S_W substitutional defect at the coincidence-site interface of tetragonal-phase WSi2(110) and Ta-terminated WC-structured TaN(0001), substituting on the most open W site, one solute atom per 0.71 nm², matched at 4:9 surface cells, rotated by 0.2°, TaN strained by 3.1% and 2.3% by r²SCAN (remark: not checked against measurements; an idealized interface, with no sites tried inside the TaN; the solute relaxes over 1 Å off that site) -> solute segregation energy, referenced to a substitutional site in bulk WSi2 (negative values favour segregation) -3.45 eV
amorphous In-Zn oxide (In:Zn = 1:1), In atom (neighbours O at 2.15, 2.21, 2.30 and 2.31 Å; nearest metal Zn at 3.13 Å; 2.02 Å from the defect) with the most spin in its sphere at an O vacancy (charge +1; the missing O was bonded to 2 In and 1 Zn; nearest metals In at 2.0 Å, Zn at 2.1 Å, In at 2.3 Å, In at 3.1 Å and Zn at 3.8 Å) by r²SCAN (remark: not checked against measurements; a learned potential made the glass; it may ionize in a larger cell; this method's Ga and In couplings were 30 to 70% too small in two measured radicals; the isotropic part lacks core polarization; this form is never the stable one in HSE06) -> isotropic hyperfine constant A_iso of ¹¹⁵In 4940 MHz, ¹¹⁵In A-tensor principal value (smallest by absolute value) 4858 MHz, intermediate-magnitude principal value of the ¹¹⁵In hyperfine tensor 4864 MHz, principal ¹¹⁵In hyperfine coupling constant of greatest magnitude 5096 MHz
Cu self-diffusion along the Σ7 (321)[-111] symmetric tilt grain boundary in fcc Cu by PBEsol (remark: the same calculation in r2SCAN missed its lab check) -> formation energy of a Cu vacancy, E_f^vac 0.37 eV, self-interstitial formation energy E_f^SIA of Cu 0.52 eV
gas-phase dissociative ionization e⁻ + Te(OMe) → Te⁺ + OCH3 + 2 e⁻ by r2SCAN-D4//ωB97X-D3(BJ) (remark: not checked against measurements) -> thermochemical threshold Eth(0 K) 11.04 eV
O vacancy at the 180° domain wall on (010) in polar orthorhombic (Pca2₁) HfO2, with the tetragonal pattern reversed and the polar layers in register, which is locally Pbca, at +1% biaxial strain across the polar axis, charge 0, defect at (0.25, 0.25, 0.25) of the non-polar parent's cell, 4-fold O site, one defect per 53 Å² of wall by r2SCAN on r2SCAN+rVV10 geometries (remark: not checked against measurements) -> defect binding energy at the domain wall, where positive values favour binding 0.007 eV, absolute energy difference between the two domains 0.000 eV
α-Al2O3 (R-3c), C on Al's site next to a vacancy of O, charge 0, spin 1/2, about C1 symmetry, nucleus: O with 3 Al at 1.76 to 1.84 Å, 2.75 Å from the atom with the most spin by HSE06 (remark: this charge is never the stable one) -> l = 1 component of the spin population in the atom's PAW sphere 0.013 electrons
3C-SiC (F-43m), Pt on C's site, neutral, 1e20 defects/cm³ by PBEsol (partly with r2SCAN force constants) + T-matrix and Boltzmann transport (remark: the same calculation in r2SCAN missed its lab check; from a small supercell, whose images affect the defect strongly) -> average phonon-defect scattering rate at 2 THz 13 ns⁻¹, average phonon-defect scattering rate at 3 THz 900 ns⁻¹, average phonon-defect scattering rate at 4 THz 90 ns⁻¹, average phonon-defect scattering rate at 6 THz 67 ns⁻¹, average phonon-defect scattering rate at 8 THz 120 ns⁻¹, average phonon-defect scattering rate at 12 THz 140 ns⁻¹
ZnEt2 adsorbed on bare bixbyite Y2O3(111), molecularly adsorbed at 0.52 per nm² by r2SCAN+rVV10 -> net charge of the adsorbed species by Bader partitioning -0.14 e, vacuum level shift ΔE_vac due to adsorption -0.08 eV
a-InGaZnO4 (cooling rate 3 K/ps), In atom (neighbours O at 2.10, 2.12, 2.14, 2.16, 2.20 and 2.49 Å; nearest metal Ga at 3.34 Å; 2.63 Å from the defect) at interstitial H (charge +1; as a hydroxyl; nearest metals Zn at 2.4 Å, Zn at 2.5 Å, In at 2.6 Å, In at 2.8 Å and Ga at 3.3 Å) by r²SCAN (remark: not checked against measurements; a learned potential made the glass; without the cell's charged background, about 0.2 eV higher per unit of positive charge; with the core hole its sign may differ) -> initial-state ΔBE(In 1s) vs. the In mean in the defect-free film 0.14 eV, In 1s BE shift (initial state only, same atom, defective minus pristine) 0.38 eV
c-Si, interstitial hafnium, charge +2, spin 1, about C3v symmetry, nucleus: Si with 4 Si at 2.33 to 2.36 Å, 4.85 Å from the atom with the most spin, mean of 3 alike by PBEsol on HSE06 geometries (remark: the ground state is unsure) -> net unpaired spin inside the atomic Voronoi polyhedron 0.014 electrons
CH3-functionalized a-SiO2 with 4.1 Si-CH3 sites per nm², C atom (in a molecule with no bond to the surface; bonded to H and 2 C; one of 5 alike) of intact adsorbed aniline, adsorbed at a surface density of 0.69 × 10¹⁴ per cm² by HSE06 ΔSCF on r2SCAN+rVV10 geometries (remark: not checked against measurements; one small patch, and a learned potential made the glass) -> core-level C 1s binding-energy shift (relative to C bonded to H and 2 C in gaseous aniline, 1.39 and 1.40 Å from its heavy neighbours) -1.17 eV
CH3C(CH2)OH adsorbed on Ir(111) by r2SCAN+rVV10//rev-vdW-DF2 (remark: the same calculation in rev-vdW-DF2 missed its lab check) -> E_ads (negative if bound) -1.89 eV, E_form (ref. CH4(g), H2O(g), H2(g)) 1.83 eV
β-Si3N4(0001) bearing 6.0 NH2 groups and 6.0 NH groups per nm², reaction N-BCl2* + NH3 → N-BCl(NH2)* + HCl (co-reactant's ligand exchange; following N-H* + BCl3 → N-BCl2* + HCl; the grafted B is bonded to one NH of the surface), 1.50 nm² supercell by transition-state theory on r2SCAN+rVV10 (remark: this method missed its lab check on barriers; the products lie above the transition state) -> base-10 logarithm of the per-site rate (s⁻¹, per free site) of barrier crossing from the gas at 1 Torr and 400 °C 4.6, base-10 logarithm of the rate constant (s⁻¹) at 100 °C, with the adsorbed state as the initial state 8.6, base-10 logarithm of the rate constant (s⁻¹) at 200 °C, with the adsorbed state as the initial state 9.5, base-10 logarithm of the rate constant (s⁻¹) at 300 °C, with the adsorbed state as the initial state 10.2, base-10 logarithm of the rate constant (s⁻¹) at 400 °C, with the adsorbed state as the initial state 10.6
TiN(111) covered by 2/3 ML O + 1/3 ML OH, both on the N sites that continue the bulk lattice, Hf atom (in Cl3Hf; bonded to 3 Cl, and to 3 O of the surface) of the adsorbed product of the step O-H* + HfCl4 → O-HfCl3* + HCl, adsorbed at a surface density of 1.08 × 10¹⁴ per cm² by PBEsol ΔSCF on r2SCAN+rVV10 geometries (remark: its lab check passed, but had no case like this; an idealized termination; its calibration, in a metal, may not carry over; the product may have lower forms; less sure for a transition metal in a compound) -> BE(Hf 4f7/2) relative to the Fermi edge with single-line experimental calibration 16.40 eV
reaction Ti(N(CH3)2)4(g) + 13 AlH(CH3)2(g) → Al3Ti(s) + 4 Al(N(CH3)2)(CH3)2(g) + 6 Al(CH3)3(g) + 13/2 H2(g) by rev-vdW-DF2 (remark: this method missed its lab check, putting depositions too far uphill) -> reaction energy (electronic) -7.27 eV, reaction free energy at 200 °C with each gas at 1 bar -6.94 eV, reaction free energy at 300 °C with each gas at 1 bar -6.96 eV, reaction free energy at 400 °C with each gas at 1 bar -6.96 eV
gas-phase dissociative ionization e⁻ + nOctSH → CH2CH2CH2CH2CH2CH2SH⁺ (rearranged) + C2H5 + 2 e⁻, parent molecule: 1-octanethiol by ωB97M-V//ωB97X-D3(BJ) (remark: not checked against measurements) -> thermochemical threshold Eth(0 K) 9.06 eV
CF3NO⁻(g) → CF3N(g) + O⁻(g), parent molecule: trifluoronitrosomethane by ωB97M-V//ωB97X-D3(BJ) (remark: not checked against measurements) -> dissociation energy D_0 5.36 eV
the reaction CH2CH* → CH2C* + H* on Al/Co-terminated CoAl(110) by harmonic transition-state theory on r2SCAN+rVV10//rev-vdW-DF2 (remark: the same calculation in rev-vdW-DF2 missed its lab check on barriers; the slab's lower magnetic state isn't used) -> decadic logarithm of the forward rate coefficient in s⁻¹ at 200 °C 10.4, decadic logarithm of the forward rate coefficient in s⁻¹ at 300 °C 10.9, decadic logarithm of the forward rate coefficient in s⁻¹ at 400 °C 11.3, log10 of the site-normalized backward rate constant in s⁻¹ at unit coverages, 300 °C 4.0
bare Mo(110), Mo(C6H6)2 adsorbed on a full inhibitor layer of bis(dimethylamino)dimethylsilane (bound by SiMe2(NMe2)2 → SiC6H17N2* + ½ H2; 2.0 per nm²), less one molecule per cell,, 1.54 nm² cell by transition-state theory on r2SCAN+rVV10 (remark: not checked against measurements; a structure isn't fully relaxed; its electronic state is in doubt; the inhibitors move aside, over an unknown barrier; with estimated vibrations) -> activation energy for molecular desorption from the Arrhenius equation at 250 °C 2.85 eV, log10 of the pre-exponential factor for molecular desorption in s⁻¹ at 250 °C 17.8, 150 °C rate constant for desorption as the intact molecule, as log10(k/s⁻¹) -16.2, 250 °C rate constant for desorption as the intact molecule, as log10(k/s⁻¹) -9.6, 350 °C rate constant for desorption as the intact molecule, as log10(k/s⁻¹) -5.3
electron-impact dissociative attachment of NbO(NH2)2 gas forming Nb(NH2)2 and O⁻ by CCSD(T)//ωB97X-D3(BJ) (remark: not checked against measurements; some of this molecule's thresholds have a large triples correction) -> thermochemical threshold Eth(0 K) 6.59 eV
clean Ru(0001), reaction RuCp2 → C10H9Ru* + H* (by C-H scission; RuCp2 = bis(cyclopentadienyl)ruthenium) at a full inhibitor layer of acetylacetone (enol) (bound by Hacac → C5H7O2* + ½ H2; 2.5 per nm²), in-plane cell area 1.57 nm², pressure of the gas 10 Pa by transition-state theory on optB88-vdW//r2SCAN+rVV10 (remark: not checked against measurements; the inhibitors move aside, over an unknown barrier; with estimated vibrations) -> activation energy for reaction out of the adsorbed state from the Arrhenius equation at 250 °C 1.27 eV, log10 of the surface reaction rate constant relative to the adsorbed state, k in s⁻¹, T = 250 °C -0.1, log kb (base 10, backward reaction, s⁻¹) at 250 °C 10.2, decadic logarithm of the reaction probability per incident molecule at 250 °C -8.4
rutile GeO2 (P42/mnm), N on O's site, charge -1, no free-carrier scattering, 1e20 defects/cm³ by PBEsol (partly with r2SCAN force constants) + T-matrix and Boltzmann transport (remark: the same calculation in r2SCAN missed its lab check on dopants that give free carriers) -> average mass-only phonon-defect scattering rate at 1.5 THz 0.00014 ns⁻¹, average mass-only phonon-defect scattering rate at 2 THz 0.00043 ns⁻¹, average mass-only phonon-defect scattering rate at 3 THz 0.0019 ns⁻¹, average mass-only phonon-defect scattering rate at 4 THz 0.0053 ns⁻¹, average mass-only phonon-defect scattering rate at 6 THz 0.083 ns⁻¹, average mass-only phonon-defect scattering rate at 8 THz 0.58 ns⁻¹
isolated neutral Rh–Te diatomic system, lowest state found, referenced to the free atoms by scalar-relativistic ωB97M-V (remark: not checked against measurements) -> interaction potential at an internuclear distance of 1.4 Å 44.00 eV, interaction potential at an internuclear distance of 1.5 Å 27.15 eV, interaction potential at an internuclear distance of 1.6 Å 16.10 eV, interaction potential at an internuclear distance of 1.8 Å 4.310 eV, interaction potential at an internuclear distance of 2 Å -0.535 eV, interaction potential at an internuclear distance of 2.2 Å -2.320 eV
fragmentation of surface-bound Mo(HCl)NCl4 into surface-bound MoNCl4 and HCl on the (001) face of beta-Mo2N terminated by molybdenum and nitrogen by RPBE//rev-vdW-DF2 (remark: only an estimate, as no saddle converged; the top lies below the separated reactants or products) -> activation energy from the adsorbed reactant -0.04 eV
charge-compensated Al-doped tetragonal Hf0.5Zr0.5O2 (P42/nmc) with Al on 6.25% of cation sites and vacancies on 1.56% of O sites, lattice-matched to the polar phase's (111) plane under +2% biaxial strain, own minimum-energy orientation, cation disorder from a single Hf15Zr15Al2O63 SQS by PBEsol (remark: not checked against measurements; the tetragonal cell is distorted, and is tetragonal only on average) -> mean optical dielectric constant 5.18
Rh (Fm-3m), Ga on Rh's site at the intrinsic stacking fault on (111) by PBEsol on r2SCAN geometries (remark: not checked against measurements) -> E_seg at the site nearest the fault plane, negative for binding -0.137 eV
amorphous In-Ga oxide (In:Ga = 3:1), In atom (bonded to 5 O at 2.05 to 2.23 Å), defect-free, quenched sample 3 by r²SCAN (remark: such values missed their lab check, which had only other elements; a learned potential made the glass) -> C_Q (e²qQ/h) of ¹¹⁵In 171 MHz, electric field gradient asymmetry parameter 0.76
an O vacancy with added N near the interface of amorphous Al2O3 on amorphous SiO2, 0.6 Å into the amorphous Al2O3 from interface 1 by HISS (remark: one site in one model; a lower structure may be missing; not checked against measurements) -> defect passivation energy, N2 molecule reference, mid-gap Fermi level of amorphous Al2O3 (negative = energy released) 0.12 eV, energy of reaction for passivation from NH3 with 3/2 H2 given off, Fermi energy at midgap of amorphous Al2O3 (negative = exothermic) 1.35 eV
Nb(110) bearing 3.3 terrace F per nm², etch step *NbF3 + *F → NbF4(g) (the Nb is an adatom, and takes F from the terrace), 1.23 nm² supercell by r2SCAN+rVV10 (remark: not checked against measurements; the open-shell product is less sure) -> ΔE_des of the volatile product from its most stable adsorbed configuration located 3.80 eV
gaseous Ta(NtBu)(OH)3⁻, doublet, anion of: (tert-butylimido)trihydroxotantalum by ωB97X-D3(BJ) (remark: the ion is at best metastable) -> charge on the Ta atom from Hirshfeld population analysis (HPA) 0.48 e, q_Hirshfeld(NtBu) -0.56 e, Hirshfeld charge of the least positive hydroxo (OH) ligand -0.33 e, highest net Hirshfeld charge of any hydroxido ligand -0.27 e, Hirshfeld spin population on the Ta atom 0.81, NtBu spin population (Hirshfeld) 0.03
one added water molecule (whole or as two hydroxyls) in amorphous In-Ga oxide (In:Ga = 1:1), at a site beside a void where it rests at charge 0 as two hydroxyls, with O bonded to Ga at 1.87 Å, In at 2.08 Å, and O bonded to Ga at 2.03 Å, In at 2.17 Å by HISS (remark: a learned potential made the glass; not checked against measurements, and a related check on crystals missed; one site in one model) -> E(2 OH) − E(intact molecule) -0.38 eV
isolated neutral Mo–In diatomic system, lowest state found, referenced to the free atoms by scalar-relativistic ωB97M-V (remark: not checked against measurements) -> interaction potential at an internuclear distance of 0.35 Å 8202.6 eV, interaction potential at an internuclear distance of 0.4 Å 5623.7 eV, interaction potential at an internuclear distance of 0.45 Å 4010.8 eV, interaction potential at an internuclear distance of 0.5 Å 2965.9 eV, interaction potential at an internuclear distance of 0.6 Å 1706.1 eV, interaction potential at an internuclear distance of 0.7 Å 998.2 eV